DFT results

HSE06 gives the complex formed by substitutional tantalum on the zirconium site and substitutional yttrium on the zirconium site in monoclinic ZrO2 (P21/c) (charge -1, spin 1/2, about C1 symmetry, nucleus: Zr with 7 O at 2.01 to 2.31 Å, 3.93 Å from the atom with the most spin) a N↑ − N↓ in the atom's Voronoi cell of 0.024 electrons, a s-orbital spin population in the atom's PAW sphere of 0.002 electrons and an integrated d spin density inside the atomic PAW sphere of 0.018 electrons.
r²SCAN on HSE06 geometries gives Hf on Al's site next to a vacancy of Al in theta-Al2O3 (C2/m) (charge 0, spin 1, on the Al site with 4 O at a mean 1.77 Å and the Al site with 4 O at a mean 1.77 Å, about Cs symmetry, nucleus: Hf with 6 O at 1.83 to 2.28 Å, part of the defect, 3.36 Å from the atom with the most spin) (remark: the ground state is unsure) a N↑ − N↓ in the atom's Voronoi cell of -0.001 electrons.
HSE06 ΔSCF on r²SCAN+rVV10 geometries gives a C atom (in C12H9Co2O6; bonded to C and 2 Co, and to Si of the surface) of reacted dicobalt hexacarbonyl tert-butylacetylene (split into C12H9Co2O6 (on N and Si) and H (on N)) on pristine β-Si3N4(0001) (coverage = 0.67/nm2) (remark: its lab check passed, but had no case like this; the surface is metastable, as it has a lower form; other products may be lower) a C 1s core-level binding energy (CLBE, from the surface's pre-adsorption vacuum level, aligned to one measured peak) of 288.85 eV.
HSE06 gives the complex formed by substitutional calcium on the gallium site and substitutional phosphorus on the nitrogen site in hexagonal GaN (charge 0, spin 1/2, about C3v symmetry, nucleus: N with 3 Ga at 1.88 to 1.91 Å and 1 Ca at 2.18 Å, 3.56 Å from the atom with the most spin, mean of 3 alike) a ¹⁴N principal hyperfine coupling constant (smallest in magnitude) of 0.08 MHz, an intermediate-magnitude principal value of the ¹⁴N hyperfine tensor of 0.10 MHz, a ¹⁴N hyperfine A-tensor eigenvalue with the largest absolute value of 2.81 MHz and a core spin-polarisation contribution to the ¹⁴N Fermi contact term of -0.79 MHz.
optB88-vdW//rev-vdW-DF2 gives SiH2Cl2* dissociation to SiHCl2* + H* on the (10-12) face of Si-terminated TaSi2 carrying 3.9 N(CH3)2 per nm² (1.53 nm² surface supercell) (remark: the same calculation in rev-vdW-DF2 missed its lab check on clean surfaces' barriers; the layer rearranges into a higher form than its reference, and a lower one may exist; the surface itself rearranges; getting through the layer probably has a higher barrier) an activation barrier for the back reaction starting from separately adsorbed products of 0.51 eV.
HSE06 gives the complex formed by substitutional barium on the hafnium site and a fluorine interstitial in baddeleyite-type HfO2 (charge 0, spin 1/2, about C1 symmetry, nucleus: Hf with 7 O at 2.05 to 2.19 Å, 2.08 Å from the atom with the most spin) (remark: a lower, rearranged state exists) a N↑ − N↓ in the atom's Voronoi cell of -0.019 electrons, a s-orbital spin population in the atom's PAW sphere of -0.001 electrons, a N_p↑ − N_p↓ in the atom's PAW sphere of -0.001 electrons and an integrated d spin density inside the atomic PAW sphere of -0.019 electrons.
PBE0-D3(BJ)/SMD//B3LYP-D4 gives HF2⁻-mediated Ge–O bond scission in the GeO2 model cluster Ge(OH)3-OGe(OH)3 in water (1 M etchant, 6 more waters treated explicitly, associative channel) (remark: this method missed its lab check) a Gibbs free energy of the reactant complex relative to the separated reactants at 25 °C of -0.4 kJ mol⁻¹, an activation free energy from the separated reactants to the first transition state (Ge–F bond formation) at 25 °C of 15.5 kJ mol⁻¹, a G_rel of the 1st intermediate (adduct, T = 25 °C, referenced to separated reactants) of 3.2 kJ mol⁻¹, a Gibbs free energy of the second transition state (H transfer) relative to the separated reactants at 25 °C of 9.8 kJ mol⁻¹, a Gibbs free energy of the second intermediate (adduct) relative to the separated reactants at 25 °C of 11.6 kJ mol⁻¹ and a free energy of the product complex with respect to the isolated reactants at 25 °C of -18.9 kJ mol⁻¹.
LAK on r²SCAN geometries predicts that an O atom (bonded to 2 Ga and 1 Zn; 2.70 Å from the defect) at an O vacancy (charge 0; the missing O was bonded to 2 Ga and 1 Zn; nearest metals Zn at 1.4 Å, Ga at 1.7 Å, Ga at 3.0 Å, Ga at 3.1 Å and Ga at 3.4 Å) in amorphous Ga-Zn mixed oxide with a molar Ga-to-Zn ratio of 1:1 (remark: such values missed their lab check; a learned potential made the glass) has a ¹⁷O quadrupolar coupling constant C_Q of 4.05 MHz.